Computed values

Nb4RuMo3 (P4/mmm) / AM05 / electronic DOS in a window of about ±0.2 eV centered on the Fermi energy 0.618 states/eV per atom
CaLa2Ir (R3m) / r²SCAN+SOC / electronic DOS in a window of about ±0.2 eV centered on the Fermi energy 0.978 states/eV per atom / mean Fermi velocity ⟨vF⟩ 3.073 10⁵ m/s